Stillinger-Weber (force field) run on Zn3SSe2 (space group P3m1) finished: volume = 21.9 Å³/atom